We ran r²SCAN+rVV10 on a Co-on-Cr substitution (CoCr) (4-fold site) in monoclinic Ca2Cr2O5 (calcium chromium oxide) (space group Cm) (1 of 8 replaced) (remark: not the ground state; doubtful: it includes the strain energy of another functional's geometry) and found that its substitutional energy is 1.44 eV.